First-principles data

LDA gives gallium replacing platinum (site 3 of 3) in tetragonal Pt5Au in P4/mmm (1 in 20) a density of states within about 0.4 eV of the Fermi energy of 1.180 states/eV per atom. PBEsol predicts that a (100)-oriented surface of tetragonal Pt5Cu4 in I4/mmm (12.1 Å film) has a surface energy of 2.0 J/m2. PBEsol gives a neutral oxygen vacancy (site 5 of 6) in triclinic BaLaZnNbO6 in P1 (40-atom cell, from the pure elements) a defect formation enthalpy ΔH_f of 5.2 eV. HSE06 gives a (110)-oriented surface of tetragonal HfNbTi3C5 in I4mm (4.4 Å film) (remark: doubtful: it includes the strain energy of another functional's geometry) a surface energy of 1.9 J/m2. r2SCAN predicts that a neutral lanthanum vacancy (site 1 of 3) in monoclinic La3InO3 in C2/m (28-atom cell) has an average displacement of first-nearest-neighbor atoms away from the defect site of 0.535 Å and a maximum change in position of a host atom of 0.916 Å. PBEsol gives SrPdRuGe2 in I-4m2 (remark: without LO-TO splitting) a highest optical phonon frequency at Γ of 253 1/cm. r2SCAN gives trigonal VHfTaC3 in P3m1 a unit-cell parameter a of 3.143 Å and a unit cell dimension c of 15.18 Å. optB88-vdW gives cesium replacing barium in cubic perovskite BaNbO3 (1 in 8) (remark: doubtful: it includes the strain energy of another functional's geometry) a substitution energy E_sub of 2.0 eV. LDA gives a (001)-oriented surface of orthorhombic Zr3CoGe2 in Pnma (5.2 Å film) a theoretical VBM–CBM gap of 0.0 eV. HSE06 predicts that zinc replacing gallium in tetragonal MgZrGa2 in P4/mmm (1 in 16) has a density of states within about 0.4 eV of the Fermi energy of 0.251 states/eV per atom. r²SCANh gives a neutral S vacancy (site 6 of 7) in Hf2Sn2S7Se in Pm (24-atom cell) a theoretical largest energy gap near the Fermi level of 0.879 eV and a theoretical highest occupied to lowest unoccupied eigenvalue gap of 0.879 eV. r²SCAN+D3(BJ) predicts that Nb3Te2Se4 in P1 has a density of states within about 0.4 eV of the Fermi energy of 0.730 states/eV per atom and a mixing energy relative to NbSe2 and NbTe2 in the R3m structure of 8.439 meV atom⁻¹. PBEsol gives a (010)-oriented surface of monoclinic Cu3O2F2 in P21/c (12.0 Å film) (remark: doubtful) a surface energy of 0.7 J/m2. HISS gives a (110)-oriented surface of tetragonal NiSe2 in I41/amd (9.7 Å film) (remark: doubtful: it includes the strain energy of another functional's geometry) a surface energy of 0.4 J/m2. DSH gives germanium replacing gold (site 1 of 2) in monoclinic KAuCl4 in P21/c (1 in 4) (remark: doubtful: a hybrid seldom loses a moment, so this one has probably kept a false state from its start) a net spin magnetic moment per cell of 0.000 μB and a highest spin moment of any atom of 0.000 μB. MS-B86bl predicts that a (11-20)-oriented surface of rhombohedral V3Mo2 in R-3m (4.2 Å film) has a workfunction of 4.4 eV. PET-OMat-S+D3(BJ) (machine-learned potential) predicts that a neutral cesium vacancy in tetragonal Cs2RhF4Cl2 in I4/mmm (36-atom cell, from the pure elements) has a defect formation enthalpy ΔH_f of 5.1 eV. PBEsol gives a (001)-oriented surface of orthorhombic ScNiAl2 in Cmcm (10.0 Å film) a surface energy of 2.1 J/m2. PBEsol+DMFT predicts that tetragonal Nb2IrRh in P4/mmm has a largest persistent d-electron local moment in the paramagnet of 0.118 μB and a maximum equal-time d-shell moment of 1.723 μB. PBEsol gives germanium replacing gallium in hexagonal ordered Nb2In0.5Ga0.5B in P-6m2 (1 in 4) a substitution energy E_sub of -0.3 eV. PBEsol gives a neutral antimony-on-scandium antisite defect (13-fold site) in monoclinic Sc4CoSb in C2/c (24-atom cell, from the pure elements) a defect formation enthalpy ΔH_f of -1.7 eV. PBEsol gives the (100) surface of Cs2HfCl4Br2 in C2/m (19.1 Å film) a surface energy of 0.1 J/m2. r2SCAN gives tetragonal Cd2SnPbP4 in I-4 (remark: doubtful: the gap is so narrow that the bands may be inverted) a harmonic average of the effective mass of holes over crystal directions of 0.066 mₑ. BEEF-vdW predicts that a (110)-oriented surface of orthorhombic In2NAs in Pmc21 (16.9 Å film) has a conduction band minimum below the vacuum level of 4.9 eV. PBEsol gives a (101)-oriented surface of tetragonal MgNb2Rh3 in P4/mmm (11.2 Å film) a surface energy of 2.3 J/m2. r2SCAN gives monoclinic Ag2Pd3Sn in C2/m a density of states within about 0.2 eV of the Fermi energy of 0.316 states/eV per atom. HSE06 predicts that a (010)-oriented surface of monoclinic Ga2AlB2As5 in Cm (5.6 Å film) has a conduction band minimum below the vacuum level of 4.8 eV. MS-PBEl gives a neutral silver vacancy in cubic Mg2YAg in F-43m (32-atom cell, from the pure elements) (remark: doubtful: it includes the strain energy of another functional's geometry) a defect formation enthalpy ΔH_f of 1.8 eV. r2SCAN predicts that the neutral hydrogen interstitial in monoclinic La2PtSi2 in C2/m (30-atom cell) has a maximum change in position of a host atom of 0.156 Å. SOGGA gives tetragonal BaCoSi in P4/nmm a magnetic moment of 0.0 Bohr magnetons per atom. optB86b-vdW predicts that the (100) surface of MgPb6S7 in C2/m (12.9 Å film) (remark: doubtful: it includes the strain energy of another functional's geometry) has a surface energy of 0.5 J/m2. PBEsol gives tetragonal IrNi5Zn4 in P4/mmm a formation energy from the elements of -0.2 eV per atom.